Computed values

GGA-PBE predicts that monoclinic Ga2Al3As2Sb3 (No. 8) has a smallest interatomic separation of 2.491 Å.
HSE06@PBE predicts that trigonal AlGa2As3(11-20) surface (No. 156) (film thickness 8.0 Å) has an electron affinity of 3.8 eV.
r2SCAN meta-GGA gives D022 HfAl3 (I4/mmm) an average DOS within approximately ±0.4 eV of the Fermi level of 0.301 states/eV per atom.
AM05 predicts that zinc-blende SiGe has a volume per atom of 22 A^3/atom.
r2SCAN+rVV10 gives Ge substituting for Si in Cr3Si (Pm-3n) (1 in 8) an average DOS within approximately ±0.4 eV of the Fermi level of 0.649 states/eV per atom.
PBE+D3(BJ) gives a 2D slab of monoclinic ZrPtSe3Te (No. 8) (1L nanosheet) a formation energy of -0.6 eV atom⁻¹.
SevenNet-0+D3(BJ) (machine-learned potential) gives an As-for-O substitution in trigonal HfO2 (No. 164) (1 of 18 replaced) a ΔE_sub of 5.8 eV.
r2SCAN+D4 predicts that a neutral F vacancy (site 1 of 3) in orthorhombic MgZn3F8 (No. 71) (36-atom simulation cell) has a computed largest spacing between adjacent energy levels near the Fermi level of 3.135 eV and a computed HOMO-LUMO gap of 0.441 eV.